Calculated properties

Q: What does transition-state theory on rev-vdW-DF2//r2SCAN+rVV10 give for the etch step Br2(g) → Br (on a further Br) + Br (on the site's neighbour Br and a further Br), with none of the surface's bonds parted (the first reaction of Br2 near the Ge-Ge back bond of (*Ge)3GeBr) on Ge(111) with a single bromine atom chemisorbed on each first-layer germanium atom (simulation cell of 1.25 nm²) (remark: r2SCAN+rVV10 missed its lab check on barriers; a lower path may exist; another bond may react more easily)?
A: The log10 of the reaction rate per free site in s⁻¹ from the gas phase at 1 Torr and 25 °C is -24.1, the log10 of the reaction rate per free site in s⁻¹ from the gas phase at 1 Torr and 250 °C is -12.9, the log10 of the reaction rate per free site in s⁻¹ from the gas phase at 1 Torr and 600 °C is -6.8, the common logarithm of the rate coefficient in s⁻¹ for crossing the barrier from the adsorbed state at 25 °C is -17.4, the common logarithm of the rate coefficient in s⁻¹ for crossing the barrier from the adsorbed state at 250 °C is -4.8 and the common logarithm of the rate coefficient in s⁻¹ for crossing the barrier from the adsorbed state at 600 °C is 1.9.

Q: What does DFT (r2SCAN) give for diffusion of the pair of substitutional S and a vacancy on Ru sites in bulk RuAl (remark: this method missed its lab check; the defect's lowest form includes an antisite, and might come apart; a path might leave an antisite behind)?
A: The E_mig is 2.17 eV.

Q: What does r2SCAN + Kubo-Greenwood on PBEsol geometries give for randomly placed Ta atoms on Zr sites in ZrN (Fm-3m) (2.9 per 100 lattice sites, or 6% of the Zr sites, atoms at rest, averaged over directions) (remark: spin-orbit coupling, which is left out, could raise it)?
A: The residual resistivity ρ_0 is 2.8 micro-ohm cm and the residual resistivity per unit defect concentration is 0.97 μΩ cm per % of sites.

Task: estimate the ωB97M-V/SMD//B3LYP-D4 result for the aqueous cleavage of the Si-N bond of Si(SiH3)3-NHSiH3 (a cluster model of silicon-rich nitride) by HF2⁻ (3 further explicit waters, etchant at 1 mol/L, associative path) (remark: this method missed its lab check).
Answer: Gibbs free energy of association of the separated reactants into the reactant complex at 25 °C 29.6 kJ mol⁻¹, Gibbs energy of activation for TS1 measured from the separated reactants (Si-F formation and H transfer, 25 °C) 44.7 kJ mol⁻¹, ΔG(separated reactants → intermediate adduct) at 25 °C 1.4 kJ mol⁻¹ and G_rel of the product complex (25 °C, reference: infinitely separated reactants) -18.1 kJ mol⁻¹